compound  space group  system  functional  result
Ni3Pt2Co  Pmmm, no. 47  at 4 gigapascals  WC  net magnetic moment 0.77 μB per atom
PdPtGe  P63mc  -  r2SCAN  lattice constant a 4.091 Å; lattice constant c 6.631 Å; density 12.93 g/cm³; mean distance to the nearest neighbour 2.508 Å; shortest distance from Pt to its first shell of neighbours 2.487 Å; longest distance from Pt to its first shell of neighbours 2.931 Å
TiMgLi2S4  I-4, no. 82  -  PBEsol  formation energy -1.32 eV per atom
Al4AgPt2Co  Pmmm, no. 47  -  LDA  density of states within about 0.2 eV of the Fermi level 0.471 states/eV per atom; spin polarisation near the Fermi level -11.61 %; largest spin moment on one atom 0.368 μB